Computed values

- ordered Hf₀.₄Zr₀.₆N (space group C2/m), -1.2% (010) biaxial strain: PET-OMat-S (machine-learned potential) volume 11.8 Å³/atom
- ordered Ba₀.₅Ca₀.₅TiO₃ (space group Fm3̄m): DFT-PBE volume 12.4 Å³/atom
- ZnScInO₄ (space group R3m), -1% (0001) biaxial strain: DFT (LDA) volume 12.1 Å³/atom
- ordered Ga₀.₇₅Al₀.₂₅P (space group R3m): DFT-PBE volume 20.8 Å³/atom
- CoAg₃ (space group Imm2): WC volume 15.5 Å³/atom
- Sn₃Sc₂Lu₂ (space group P6̄m2), under an applied pressure of 6 GPa: DFT-PBEsol volume 26.8 Å³/atom
- GaCsO₂ (space group Fd3̄m), under an applied pressure of 5 GPa: DFT-PBEsol volume 17.6 Å³/atom
- NbZrHf₂N₄ (space group Cmmm): DFT (r2SCAN) volume 11.5 Å³/atom